Pd6GeSi2 (space group P-62m, No. 189), (10-10) face, d_slab = 22.7 Å
functional: r2SCAN+rVV10
remark: doubtful: it includes the strain energy of another functional's geometry
surface energy: 1.79 J/m²

InP (indium phosphide) (space group P6_3/mmc, No. 194), (10-10) face, d_slab = 6.7 Å
functional: DFT-PBE
surface energy: 0.50 J/m²
measured: InP (F-43m): surface energy 0.86 J/m² ((110) face, fracture surface energy)

HfSiO4 (hafnium silicate) (space group P2_1/c, No. 14), (001) face, d_slab = 7.5 Å
functional: DFT-PBE
surface energy: 1.07 J/m²

IrNiGe2 (space group P2_1/m, No. 11), (010) face, d_slab = 3.6 Å
functional: PET-OMat-S (machine-learned potential)
surface energy: 0.97 J/m²